compound & space group & case & theory & change of the net moment by a vacancy [μB] \\
\hline
BiF3 & Pnma & neutral Bi vacancy & r2SCAN+rVV10 & 1 \\
Pb2GeO4 (lead orthogermanate) & P42/mbc & neutral missing oxygen atom & r2SCAN+rVV10 & 0.00 \\